Calculations on the etch step (*O)3SiF + FNO(g) → (*O)2SiF2 + *ONO (FNO breaking the Si-O back bond) on F-terminated α-cristobalite SiO2(101) (4.9 F nm⁻²) (1.63 nm² cell) with HSE06-D3(BJ)//r2SCAN+rVV10 with a ωB97M-V cluster correction (remark: r2SCAN+rVV10 missed its lab check on barriers; a lower path may exist) yield a reverse activation energy of 0.07 eV.